DFT results

Q: What does r²SCAN give for a substrate-free layer, 0.71 nm thick, parallel to the (0001) plane of hexagonal WC (No. 187) (5 atomic layers, both faces W-terminated, with 6.8 N atoms/nm² adsorbed in an ordered layer on the top face)?
A: The perpendicular offset Δz of N above the highest-lying atom of the film is 1.11 Å and the smallest N adatom–W nearest-neighbour separation is 1.95 Å.